{"formula": "HfNbCoSi2", "sg": "#119", "xc": "MACE-MPA-0 (machine-learned potential)", "remark": "without LO-TO splitting", "maximum zone-center phonon frequency (no LO-TO splitting) [cm^-1]": 547}
{"formula": "LuTa3O9", "sg": "#62", "xc": "r2SCAN", "remark": "without LO-TO splitting", "maximum zone-center phonon frequency (no LO-TO splitting) [cm^-1]": 909}
{"formula": "Ir5Au", "sg": "#123", "xc": "PBEsol", "remark": "without LO-TO splitting", "maximum zone-center phonon frequency (no LO-TO splitting) [cm^-1]": 203}
{"formula": "Nb3CoNi2Si3", "sg": "P3m1", "xc": "SevenNet-0 (machine-learned potential)", "remark": "without LO-TO splitting", "maximum zone-center phonon frequency (no LO-TO splitting) [cm^-1]": 333}
{"formula": "Mg5Ag6In", "sg": "Immm", "xc": "PBEsol", "remark": "without LO-TO splitting", "maximum zone-center phonon frequency (no LO-TO splitting) [cm^-1]": 257}
{"formula": "KAgTlAlS4", "sg": "I-4", "xc": "PET-OMat-S (machine-learned potential)", "remark": "without LO-TO splitting", "maximum zone-center phonon frequency (no LO-TO splitting) [cm^-1]": 398}
{"formula": "C8H28F10N4O2Ti2", "sg": "#14", "xc": "PBEsol", "remark": "not the ground state; without LO-TO splitting", "maximum zone-center phonon frequency (no LO-TO splitting) [cm^-1]": 3304}
{"formula": "Sc5Ga2C3", "sg": "#166", "xc": "MACE-MPA-0 (machine-learned potential)", "remark": "without LO-TO splitting", "maximum zone-center phonon frequency (no LO-TO splitting) [cm^-1]": 546}
{"formula": "SrCdF4", "sg": "#63", "xc": "PET-OMat-S (machine-learned potential)", "remark": "without LO-TO splitting", "maximum zone-center phonon frequency (no LO-TO splitting) [cm^-1]": 526}
{"formula": "Pd7Tl", "sg": "Fm-3m", "xc": "PBEsol", "remark": "without LO-TO splitting", "maximum zone-center phonon frequency (no LO-TO splitting) [cm^-1]": 218}
{"formula": "HfMnAuRh", "sg": "#216", "xc": "SOGGA11", "remark": "without LO-TO splitting", "maximum zone-center phonon frequency (no LO-TO splitting) [cm^-1]": 165}
{"formula": "Sr6In2O", "sg": "Fm-3m", "xc": "PBEsol", "remark": "without LO-TO splitting", "maximum zone-center phonon frequency (no LO-TO splitting) [cm^-1]": 257}
{"formula": "CaNb2S6", "sg": "#12", "xc": "MACE-MPA-0 (machine-learned potential)", "remark": "without LO-TO splitting", "maximum zone-center phonon frequency (no LO-TO splitting) [cm^-1]": 408}
{"formula": "Mn6CN2", "sg": "#162", "xc": "LDA", "remark": "doubtful: it relaxed to a cell whose proportions differ from the given one's by over 8%; without LO-TO splitting", "maximum zone-center phonon frequency (no LO-TO splitting) [cm^-1]": 726}
{"formula": "CsBiCl6", "sg": "R-3m", "xc": "PBEsol", "remark": "without LO-TO splitting", "maximum zone-center phonon frequency (no LO-TO splitting) [cm^-1]": 282}
{"formula": "NiAu4Cu3", "sg": "Pmmm", "xc": "PBEsol", "remark": "without LO-TO splitting", "maximum zone-center phonon frequency (no LO-TO splitting) [cm^-1]": 214}
{"formula": "C14H30Cl2N4O8", "sg": "#1", "case": "1 GPa", "xc": "PET-MAD-S 1.6+D3(BJ) (machine-learned potential)", "remark": "without LO-TO splitting", "maximum zone-center phonon frequency (no LO-TO splitting) [cm^-1]": 3467}
{"formula": "BiGaWO6", "sg": "#149", "xc": "PBEsol", "remark": "without LO-TO splitting", "maximum zone-center phonon frequency (no LO-TO splitting) [cm^-1]": 777}
{"formula": "AgIrS2", "sg": "#164", "xc": "vdW-DF-cx", "remark": "without LO-TO splitting", "maximum zone-center phonon frequency (no LO-TO splitting) [cm^-1]": 329}
{"formula": "C16H6N4O4", "sg": "#4", "case": "6 GPa", "xc": "r2SCAN+D3(BJ)", "remark": "without LO-TO splitting", "maximum zone-center phonon frequency (no LO-TO splitting) [cm^-1]": 3371}
{"formula": "Sc5Pt4Ga", "sg": "P4/mmm", "xc": "PET-OMat-S (machine-learned potential)", "remark": "without LO-TO splitting", "maximum zone-center phonon frequency (no LO-TO splitting) [cm^-1]": 273}
{"formula": "RuBi6O12", "sg": "R-3", "xc": "CHGNet 0.3.0 (machine-learned potential)", "remark": "without LO-TO splitting", "maximum zone-center phonon frequency (no LO-TO splitting) [cm^-1]": 577}
{"formula": "AuHg4", "sg": "#139", "xc": "PBEsol", "remark": "without LO-TO splitting", "maximum zone-center phonon frequency (no LO-TO splitting) [cm^-1]": 96}
{"formula": "tetragonal calcium titanium oxide", "sg": "#140", "case": "uniaxial strain ε = +1.5% along [110]", "xc": "r2SCAN", "remark": "without LO-TO splitting", "maximum zone-center phonon frequency (no LO-TO splitting) [cm^-1]": 839}